Calculated properties

[DFT-PBE] AgInSn (Cm), (010) surface, 4.3 Å film (remark: doubtful): electronic DOS in a window of about ±0.2 eV centered on the Fermi energy = 0.590 states/eV per atom
[DFT-PBE] hexagonal yttrium monotelluride (P63/mmc, no. 194), (11-20)-oriented surface, 6.4 Å thick: average nearest-neighbor distance = 3.010 angstrom, height difference between the highest and lowest nuclei in the film = 4.462 angstrom, minimum interatomic distance = 2.961 angstrom
[SevenNet-0 (machine-learned potential)] hexagonal HfFe6Ge6 (P6/mmm, no. 191), (10-11)-oriented surface, 7.5 Å thick (remark: not the ground state): surface energy = 1.15 J m-2
[r2SCAN+D3(BJ)-ATM] rhombohedral AlInGa2O6 (R3, no. 146), neutral vacancy on the O sublattice (VO) (site 1 of 2), 40-atom supercell, referenced to the pure elements: defect formation energy = 4.61 eV
[DFT-r2SCAN] tetragonal Sc3In2AlN6 (P4mm, no. 99), neutral vacancy on the Sc sublattice (VSc) (site 2 of 3), 48-atom supercell, referenced to the pure elements: defect formation energy = 8.90 eV
[PET-OMat-S (machine-learned potential)] orthorhombic InAlN2 (Pmn21, no. 31): cell volume per atom = 13.1 Å^3/atom
[rSCAN] nickel disilicide, thin film exposing the (111) face, ~12 Å thick, outermost Si replaced by Cu: work function = 4.24 eV
[DFT-PBE] tetragonal W2GeSi3 (P4mm, no. 99): E_form = -0.22 eV per atom
[DFT-PBEsol] monoclinic CoNiAl5 (Cm, no. 8), (010)-oriented surface, 7.0 Å thick: electronic DOS in a window of about ±0.2 eV centered on the Fermi energy = 0.586 states/eV per atom
[PBE+D3] monoclinic SnSi5C6 (Cm, no. 8), B-on-C substitution (BC) (site 4 of 6), 1 out of 12: calculated max. energy gap near E_F = 1.809 eV, calculated energy separation between the highest filled and lowest empty states = 0.000 eV
[DFT (LDA)] FeNi4 (Immm), (001) surface, 6.1 Å film: average nearest-neighbor distance = 2.350 angstrom, height difference between the highest and lowest nuclei in the film = 4.677 angstrom, minimum interatomic distance = 2.339 angstrom
[DFT-PBEsol] MnP-type platinum monogermanide, (100)-oriented surface, 11.5 Å thick: electronic DOS in a window of about ±0.2 eV centered on the Fermi energy = 0.326 states/eV per atom
[PBEsol+D3] trigonal MgZnO2 (P3m1, no. 156), (11-20)-oriented surface, 4.9 Å thick: IP = 5.38 eV
[PW91] rhombohedral ScAl2GaO6 (R3, no. 146) (remark: doubtful: it includes the strain energy of another functional's geometry): formation energy referenced to the R3 phases of Al3GaO6 and Sc3GaO6 = 32.74 meV atom⁻¹
[DFT (LDA)] HfMoCN (P3m1): unit-cell edge length a = 2.953 angstrom, c-axis lattice parameter = 5.699 angstrom
[HSE06@PBE] CsKS (F-43m), (110) surface, 8.2 Å film: calculated band gap = 2.52 eV
[DFT (LDA)] 3C-silicon carbide (F-43m, no. 216), neutral vacancy on the Si sublattice (VSi), 54-atom supercell, C-rich conditions (remark: doubtful: it includes the strain energy of another functional's geometry): defect formation energy = 7.35 eV
[DFT (LDA)] trigonal TiSiC2 (P3m1, no. 156), neutral vacancy on the C sublattice (VC) (next to 1 Si and 3 Ti), 36-atom supercell, referenced to the pure elements (remark: doubtful: it includes the strain energy of another functional's geometry): defect formation energy = 1.13 eV
[PBE+D3(BJ)] hexagonal NbWS2Se2 (P-6m2, no. 187), I-on-Se substitution (ISe), 1 out of 8 (remark: doubtful): electronic DOS in a window of about ±0.4 eV centered on the Fermi energy = 0.301 states/eV per atom
[SCAN] cubic Sc4Au4SnGe3 (P-43m, no. 215): average electron effective mass = 0.64 m_e
[DFT (LDA)] trigonal InAl2N2As (P3m1, no. 156), (11-20)-oriented surface, 5.2 Å thick: EA = 4.83 eV
[DFT-r2SCAN] trigonal MgCdS2 (P3m1, no. 156): calculated band gap = 2.42 eV
[DFT-PBE] Ga2AlP3, thin film exposing the (010) face, approx. thickness: 12 Å, orientation: {110} (parent cubic basis), substitution: Sb for outermost P: IP = 4.26 eV
[DFT-r2SCAN] Cd3Se2S (Imm2), (100) surface, 6.5 Å film: IP = 5.99 eV